ZnInGaO4 [R3m], Ge on Ga's site, ordered model, charge +1, no free-carrier scattering, 1e20 defects/cm³
functional: r2SCAN + T-matrix and Boltzmann transport
remark: this method missed its lab check on dopants that give free carriers; the real, disordered material conducts heat much less well
average phonon-defect scattering rate at 1.5 THz due to the mass difference only: 0.00098 ns⁻¹